RPBE gives 5-atom silver cluster on the (110) surface of tungsten (unreacted with the surface) (remark: the same calculation in r2SCAN+rVV10 missed its lab check) an energy of the heaped or upright form less the flat-lying form of 0.68 eV.
PBE0-D3(BJ)//ωB97X-D3(BJ) predicts that the gas-phase dissociative electron attachment e⁻ + CuO → Cu⁻ + O (remark: not checked against measurements) has a thermodynamic threshold (T = 0 K) of 1.61 eV.
ωB97M-V//ωB97X-D3(BJ) predicts that the gas-phase electron-impact dissociative ionization WF₅(SH) + e⁻ → F⁺ + WF₄(SH) + 2e⁻ (remark: not checked against measurements) has a thermodynamic threshold (T = 0 K) of 21.48 eV.
ωB97M-V//ωB97X-D3(BJ) gives the gas-phase dissociative electron attachment e⁻ + ZnCpMe → ZnCp⁻ + CH3 (remark: not checked against measurements) a thermodynamic threshold (T = 0 K) of 1.28 eV.
r2SCAN-D4//ωB97X-D3(BJ) gives the gas-phase dissociation TiCp(OH)2 → Ti(OH)2 + Cp (remark: not checked against measurements) a bond dissociation energy at 0 K of 4.00 eV.
rev-vdW-DF2 gives (CH₃)₃CNH₂ adsorbed on the Rh(111) surface (remark: this method missed its lab check on binding energies) an adsorption Gibbs free energy ΔG_ads(T, p) at T = 200 °C and p = 10 Pa, harmonic approximation of -0.14 eV, an adsorption Gibbs free energy ΔG_ads(T, p) at T = 300 °C and p = 10 Pa, harmonic approximation of 0.12 eV and an adsorption Gibbs free energy ΔG_ads(T, p) at T = 400 °C and p = 10 Pa, harmonic approximation of 0.37 eV.
HSE06 ΔSCF on r2SCAN+rVV10 geometries predicts that a C atom (bonded to 3 H and N; C-N 1.47 Å) of intact adsorbed Sn(NMe2)4 on bare a-InGaZnO₄ surface (coverage 0.86 per nm²) (remark: its lab check passed, but had no case like this; one small patch, and a learned potential made the glass) has a C 1s binding energy (referenced to the vacuum level of the adsorbate-free surface, calibrated to one measured line) of 291.78 eV.
RPBE//r2SCAN+rVV10 predicts that the reaction SiMe2(nBu)(NMe2) → SiMe2(nBu)* + NMe2* (SiMe2(nBu)(NMe2) = butyl(dimethylamino)dimethylsilane) on clean TiN(100) (1.16 nm² cell) (remark: r2SCAN+rVV10 missed its lab check on barriers; crowded by its periodic images) has a surface reaction barrier starting from the adsorbed state of 1.62 eV and a TS energy relative to separated reactants of 2.55 eV.